{"formula": "Ga3N3Sc4Y2", "sg": "C2/c", "xc": "r2SCAN", "formation energy from the elements [eV atom⁻¹]": -1.37}
{"formula": "Rb2Cr(SO4)2·6H2O", "sg": "P21/c", "xc": "r2SCAN+U", "formation energy from the elements [eV atom⁻¹]": -1.46}
{"formula": "ordered W0.5Mo0.5", "sg": "P-1", "xc": "r2SCAN", "formation energy from the elements [eV atom⁻¹]": 0.00}
{"formula": "BeTe2Zn", "sg": "Cm", "xc": "r2SCAN+rVV10", "formation energy from the elements [eV atom⁻¹]": -0.48}
{"formula": "C6H10", "sg": "P-1", "xc": "r2SCAN+rVV10", "formation energy from the elements [eV atom⁻¹]": -0.10}
{"formula": "Ba4CaO12Pu3", "sg": "C2/m", "xc": "r2SCAN+U", "formation energy from the elements [eV atom⁻¹]": -3.26}
{"formula": "La6IrTe5", "sg": "C2/m", "xc": "r2SCAN+rVV10", "formation energy from the elements [eV atom⁻¹]": -1.69}
{"formula": "Fe6SiV", "sg": "P4/mmm", "xc": "r2SCAN", "formation energy from the elements [eV atom⁻¹]": -0.15}
{"formula": "V3Ni2Pd2As4", "sg": "Pm", "xc": "r2SCAN", "formation energy from the elements [eV atom⁻¹]": -0.45}
{"formula": "Mg2O7S2", "sg": "P-1", "xc": "r2SCAN", "formation energy from the elements [eV atom⁻¹]": -2.01}
{"formula": "AgRu2Sc8", "sg": "Imm2", "xc": "r2SCAN", "formation energy from the elements [eV atom⁻¹]": -0.32}
{"formula": "TiRh2", "sg": "Cmmm", "xc": "r2SCAN", "formation energy from the elements [eV atom⁻¹]": -0.76}